First-principles data

| Formula | System | Method | Remark | C 1s binding energy (referenced to the Fermi level, calibrated to one measured line) [eV] |
|---|---|---|---|---|
| bare Cu(111) slab | C atom (in CH3; bonded to 3 H, and to 3 Cu of the surface) of reacted CdMe2 (split into CH3Cd (on Cu) and CH3 (on Cu)), surface coverage 1.14 nm⁻² | PBEsol ΔSCF on r2SCAN+rVV10 geometries | its lab check passed, but had no case like this; other products may be lower | 283.74 |